* C15 LaRh2 [Fd-3m]: DFT-PBEsol ω_log 12.5 meV, λep⟨(ħω)²⟩ 62 meV²
* ZrTiAs (zirconium titanium arsenide) [I4/mmm]: DFT-PBEsol ω_log 23.0 meV, λep⟨(ħω)²⟩ 154 meV²
* intermetallic NaAu₂ [Fd3̄m]: DFT-PBEsol ω_log 8.4 meV, λep⟨(ħω)²⟩ 26 meV²
* intermetallic Na₇Cd [Fm3̄m]: DFT-PBEsol ω_log 5.5 meV, λL (clean limit) 47 nm, coherence length ξ of the defect-free superconductor 3010 nm, λep⟨(ħω)²⟩ 34 meV²
* ThCr2Si2-type BaRh₂As₂: DFT-PBEsol ω_log 12.8 meV, λL (clean limit) 58 nm, coherence length ξ of the defect-free superconductor 641 nm, Fermi-surface variation of the superconducting energy gap Δ 113 %, λep⟨(ħω)²⟩ 122 meV²
* intermetallic LiScZrRu [F4̄3m]: DFT-PBEsol ω_log 16.0 meV, λL (clean limit) 51 nm, coherence length ξ of the defect-free superconductor 1071 nm, λep⟨(ħω)²⟩ 193 meV²
* KCu2S2 [I4/mmm]: DFT-PBEsol ω_log 13.8 meV, λep⟨(ħω)²⟩ 102 meV²
* intermetallic Li₂ZnGa [F4̄3m]: DFT-PBEsol ω_log 18.8 meV, λL (clean limit) 31 nm, coherence length ξ of the defect-free superconductor 11127 nm, λep⟨(ħω)²⟩ 233 meV², thermodynamic critical field Hc at 0 K 1 mT
* SrPtTl2 [Cmcm]: DFT-PBEsol ω_log 6.8 meV, λL (clean limit) 54 nm, coherence length ξ of the defect-free superconductor 1028 nm, λep⟨(ħω)²⟩ 36 meV²
* Th₄C₃N [Pm3̄m]: DFT-PBEsol ω_log 29.0 meV, λL (clean limit) 68 nm, coherence length ξ of the defect-free superconductor 45 nm, Fermi-surface variation of the superconducting energy gap Δ 26 %, λep⟨(ħω)²⟩ 778 meV²
* intermetallic Hf₂Ta₅Ga [P4/mmm]: DFT-PBEsol ω_log 11.8 meV, λL (clean limit) 50 nm, coherence length ξ of the defect-free superconductor 37 nm, Fermi-surface variation of the superconducting energy gap Δ 36 %, λep⟨(ħω)²⟩ 176 meV²
* AuSbTe [P3m1]: DFT-PBEsol ω_log 8.6 meV, λL (clean limit) 40 nm, coherence length ξ of the defect-free superconductor 440 nm, Fermi-surface variation of the superconducting energy gap Δ 54 %, λep⟨(ħω)²⟩ 63 meV²
* ThSbTe [P4/nmm]: DFT-PBEsol ω_log 11.2 meV, λep⟨(ħω)²⟩ 43 meV²
* Ni₅InP (nickel indium phosphide) [P4/mmm]: DFT-PBEsol ω_log 18.8 meV, λep⟨(ħω)²⟩ 49 meV²
* Ti₂CN [R3̄m]: DFT-PBEsol ω_log 44.8 meV, λL (clean limit) 38 nm, coherence length ξ of the defect-free superconductor 495 nm, Fermi-surface variation of the superconducting energy gap Δ 56 %, λep⟨(ħω)²⟩ 1196 meV²
* intermetallic LiSc₂Ir [Fm3̄m]: DFT-PBEsol ω_log 19.1 meV, λep⟨(ħω)²⟩ 186 meV²
* Ti₅Ge₃ (titanium germanide) [P6₃/mcm]: DFT-r2SCAN ω_log 21.6 meV, r2SCAN product λ⟨ω²⟩ of EPC constant and mean square phonon frequency 163 meV²
* La₃AcTe₂ (lanthanum actinium telluride) [I4mm]: DFT-PBEsol ω_log 9.3 meV, λL (clean limit) 77 nm, coherence length ξ of the defect-free superconductor 85 nm, Fermi-surface variation of the superconducting energy gap Δ 102 %, λep⟨(ħω)²⟩ 78 meV²
* intermetallic Ag₂Pb₃Bi [Fmm2]: DFT-PBEsol ω_log 5.9 meV, λL (clean limit) 44 nm, coherence length ξ of the defect-free superconductor 266 nm, Fermi-surface variation of the superconducting energy gap Δ 34 %, λep⟨(ħω)²⟩ 39 meV²
* intermetallic In₃Pb [R3̄m]: DFT-PBEsol ω_log 4.4 meV, λL (clean limit) 34 nm, coherence length ξ of the defect-free superconductor 161 nm, Fermi-surface variation of the superconducting energy gap Δ 27 %, λep⟨(ħω)²⟩ 50 meV²
* hexagonal osmium monoboride: DFT-PBEsol ω_log 27.9 meV, λep⟨(ħω)²⟩ 510 meV²
* CsCl-type CaPd: DFT-PBEsol ω_log 8.9 meV, λep⟨(ħω)²⟩ 28 meV²
* CaAu [Cmcm]: DFT-PBEsol ω_log 9.0 meV, λep⟨(ħω)²⟩ 51 meV²
* B2 PdAl: DFT-PBEsol ω_log 13.4 meV, λL (clean limit) 29 nm, coherence length ξ of the defect-free superconductor 2026 nm, λep⟨(ħω)²⟩ 143 meV²